Crystal & Symmetry & Functional & Result \\
\hline
Ag$_2$ICl$_2$ & Immm & r²SCAN+rVV10 & worst-axis ρ$_{0λ}$ 362 ×10⁻¹⁶ Ω m² \\
Pt$_2$MoV & P4/mmm & r²SCAN & worst-axis ρ$_{0λ}$ 11.1 ×10⁻¹⁶ Ω m²; transport spin polarization -10 % \\
Pt9AuAl2 & P4/mmm & r²SCAN & worst-axis ρ$_{0λ}$ 18.6 ×10⁻¹⁶ Ω m² \\
La$_6$GeSe$_2$S$_3$ & C2/m & r²SCAN+rVV10 & worst-axis ρ$_{0λ}$ 35.2 ×10⁻¹⁶ Ω m² \\